Computed values

compound  symmetry  method  mean Bader atomic volume of terbium [Å³]  mean Bader atomic volume of iridium [Å³]  mean Bader atomic volume of germanium [Å³]
TbIrGe  No. 62  r2SCAN  16.0  23.4  16.8